PBEsol+DMFT run on FeNiAu2 (space group P4mm, No. 99), neutral Ni vacancy, 32-atom supercell finished: largest lasting moment of a d shell in the paramagnet = 2.655 μB, largest instantaneous moment of a d shell = 2.819 μB
PBEsol+DMFT run on PdPtCo2Ge2 (space group P4mm, No. 99) finished: largest lasting moment of a d shell in the paramagnet = 0.469 μB, largest instantaneous moment of a d shell = 1.448 μB
PBEsol+DMFT run on (100)-oriented CaRuAsF surface (space group P4/nmm, No. 129), 6.0 Å thick film finished: largest lasting moment of a d shell in the paramagnet = 0.240 μB, largest instantaneous moment of a d shell = 1.476 μB, mass enhancement of the quasiparticles = 1.232
PBEsol+DMFT run on ZrCo5 (space group F-43m, No. 216), Co-site Au (16-fold site), 1/20 substitution finished: largest lasting moment of a d shell in the paramagnet = 1.579 μB, largest instantaneous moment of a d shell = 1.854 μB
PBEsol+DMFT run on Fe6CoGe (space group R-3m), Al substituting for Fe (next to 3 Co, 10 Fe and 1 Ge), 1 in 24 finished: largest lasting moment of a d shell in the paramagnet = 2.249 μB, largest instantaneous moment of a d shell = 2.567 μB
PBEsol+DMFT run on TiBr2 (space group C2/m), sheet, 1 layer finished: largest lasting moment of a d shell in the paramagnet = 0.277 μB, largest instantaneous moment of a d shell = 1.615 μB
PBEsol+DMFT run on Ba3Ru2O7 (space group I4/mmm, No. 139), neutral Ba vacancy (12-fold site), 24-atom supercell (remark: doubtful: the run may have ended in a false, metastable or unconverged electronic or spin state) finished: largest lasting moment of a d shell in the paramagnet = 1.689 μB, largest instantaneous moment of a d shell = 2.205 μB
PBEsol+DMFT run on Ba2CuAuO4 (space group P4/mmm, No. 123) (remark: doubtful: the cells may be in different spin or electronic states, so their differences needn't come from the stated change) finished: largest lasting moment of a d shell in the paramagnet = 0.010 μB, largest instantaneous moment of a d shell = 0.471 μB
PBEsol+DMFT run on PdTe2 (space group P-3m1), I substituting for Te, 16.7% I finished: largest lasting moment of a d shell in the paramagnet = 0.034 μB, largest instantaneous moment of a d shell = 0.825 μB
PBEsol+DMFT run on Nb2B3 (space group C2/c, No. 15) finished: largest lasting moment of a d shell in the paramagnet = 0.049 μB, largest instantaneous moment of a d shell = 1.684 μB
PBEsol+DMFT run on Nb2W5C2N5 (space group P-6m2) finished: largest lasting moment of a d shell in the paramagnet = 0.000 μB, largest instantaneous moment of a d shell = 1.587 μB
PBEsol+DMFT run on Ti5VAg8 (space group Cmmm, No. 65) (remark: not the ground state) finished: largest lasting moment of a d shell in the paramagnet = 2.985 μB, largest instantaneous moment of a d shell = 3.264 μB
PBEsol+DMFT run on YRuIrSi2 (space group I-4m2, No. 119), Ru-site Pd, with 20% palladium finished: largest lasting moment of a d shell in the paramagnet = 0.021 μB, largest instantaneous moment of a d shell = 1.410 μB
PBEsol+DMFT run on Y6Co2Zn (space group Immm, No. 71) finished: largest lasting moment of a d shell in the paramagnet = 0.157 μB, largest instantaneous moment of a d shell = 1.420 μB
PBEsol+DMFT run on LiNi2P2 (space group I4/mmm, No. 139) finished: largest lasting moment of a d shell in the paramagnet = 0.070 μB, largest instantaneous moment of a d shell = 0.990 μB
PBEsol+DMFT run on TiAu2 (space group I4/mmm, No. 139), Au-site As, 1/18 substitution finished: largest lasting moment of a d shell in the paramagnet = 0.642 μB, largest instantaneous moment of a d shell = 1.693 μB
PBEsol+DMFT run on FeRh2S4 (space group I4_1/amd, No. 141), Fe-site Ni, 1/4 substitution finished: largest lasting moment of a d shell in the paramagnet = 0.887 μB, largest instantaneous moment of a d shell = 1.993 μB
PBEsol+DMFT run on Sc4IrNi2 (space group R-3m, No. 166), neutral Sc vacancy (7-fold site), 28-atom supercell finished: largest lasting moment of a d shell in the paramagnet = 0.051 μB, largest instantaneous moment of a d shell = 1.012 μB
PBEsol+DMFT run on Co5NiPt2 (space group Amm2, No. 38) finished: largest lasting moment of a d shell in the paramagnet = 1.183 μB, largest instantaneous moment of a d shell = 1.755 μB, mass enhancement of the quasiparticles = 2.862
PBEsol+DMFT run on NiCr2S4 (space group C2/m, No. 12) finished: largest lasting moment of a d shell in the paramagnet = 2.623 μB, largest instantaneous moment of a d shell = 2.991 μB
PBEsol+DMFT run on IrCoNiAl3 (space group Amm2) finished: largest lasting moment of a d shell in the paramagnet = 0.337 μB, largest instantaneous moment of a d shell = 1.357 μB
PBEsol+DMFT run on Na2CrMoO4 (space group P2/m) finished: largest lasting moment of a d shell in the paramagnet = 2.886 μB, largest instantaneous moment of a d shell = 3.024 μB
PBEsol+DMFT run on (100)-oriented Mn2Hg5 surface (space group P4/mbm, No. 127), 9.7 Å thick film finished: largest lasting moment of a d shell in the paramagnet = 3.787 μB, largest instantaneous moment of a d shell = 3.845 μB
PBEsol+DMFT run on Ta3W4Mo2 (space group P-3m1, No. 164) finished: largest lasting moment of a d shell in the paramagnet = 0.000 μB, largest instantaneous moment of a d shell = 1.735 μB, mass enhancement of the quasiparticles = 1.018